| formula | theory | remark | result |
|---|---|---|---|
| trigonal SrMg₂As₂(0001) on a cubic Ge(110) substrate, coincidence cell 2 | r2SCAN+rVV10 | - | work of separation 0.896 J/m2; minimum atom–atom distance between film and substrate 2.58 Å; interface dipole Δ -1.34 eV |
| orthorhombic Bi₂S₃(100) on a tetragonal CuGaSe₂(110) substrate | r2SCAN+rVV10 | - | work of separation 0.375 J/m2; minimum atom–atom distance between film and substrate 2.29 Å; interface dipole Δ -0.711 eV |
| cubic HfO₂(111) on a 4H-CdBr₂(0001) [4H polytype] substrate | r2SCAN+rVV10 | - | work of separation 0.244 J/m2; minimum atom–atom distance between film and substrate 3.14 Å; interface dipole Δ 0.144 eV |
| B1 HoN(100) on a scheelite-type CaWO₄(001) substrate | r2SCAN+rVV10 | - | work of separation 0.712 J/m2; minimum atom–atom distance between film and substrate 2.34 Å; interface dipole Δ -0.592 eV |
| cubic LuS(100) on a tetragonal CoPt(001) substrate | r2SCAN+rVV10 | - | work of separation 3.64 J/m2; minimum atom–atom distance between film and substrate 2.87 Å; contact potential difference -2.86 eV |
| cubic Mg₂Sn(111) on a rhombohedral Bi₂Se₃(0001) substrate | r2SCAN+rVV10 | - | work of separation 0.540 J/m2; minimum atom–atom distance between film and substrate 2.75 Å; interface dipole Δ -1.18 eV |
| I23 Bi12GeO20(110) on Pca21 HfO2(110) | r2SCAN+rVV10 | - | work of separation 1.72 J/m2; minimum atom–atom distance between film and substrate 2.09 Å; interface dipole Δ -0.531 eV |
| hexagonal MoP(0001) on a cubic BaO(100) substrate | r2SCAN+rVV10 | this method failed a lab check: work of separation | work of separation 1.45 J/m2 |
| orthorhombic TlF₃(010) on an orthorhombic NdBO₃(011) substrate | r2SCAN+rVV10 | - | work of separation 0.866 J/m2; minimum atom–atom distance between film and substrate 2.48 Å; interface dipole Δ 2.67 eV |
| tetragonal TiAl(101) on an orthorhombic Hf₃AlN(001) substrate | r2SCAN+rVV10 | - | work of separation 3.23 J/m2; minimum atom–atom distance between film and substrate 2.56 Å; contact potential difference 0.387 eV |
| stack of two ZrNbS₄ monolayers | r2SCAN+rVV10 | this method failed a lab check: work of separation | work of separation 0.322 J/m2 |
| Fm-3m ZrO2(110) on P3221 SiO2(01-11), fit 2 | r2SCAN+rVV10 | - | work of separation 1.88 J/m2; minimum atom–atom distance between film and substrate 1.63 Å; interface dipole Δ -1.68 eV |
| tetragonal MoSi₂(001) on a distorted antiperovskite Ca₃AsN(001) substrate, coincidence cell 2 | r2SCAN+rVV10 | this method failed a lab check: work of separation | work of separation 1.09 J/m2 |
| N-terminated TaN(10−12) (tungsten carbide structure) with a Ni(001) overlayer | r2SCAN+rVV10 | - | work of separation 2.91 J/m2; adhesion energy W_ad (capped at twice the metal's surface energy) 2.91 J/m2; angle of contact 90.0 deg; interfacial separation 1.46 Å |
| tetragonal Ba₂ZrO₄(001) on a cubic ScPdSb(100) substrate | r2SCAN+rVV10 | - | work of separation 0.669 J/m2; minimum atom–atom distance between film and substrate 2.20 Å; interface dipole Δ -1.90 eV |
| P6/mmm YSi2(11-20) on Cmcm YGe3(001), fit 2 | r2SCAN+rVV10 | - | work of separation 1.71 J/m2; minimum atom–atom distance between film and substrate 2.39 Å; contact potential difference -0.312 eV |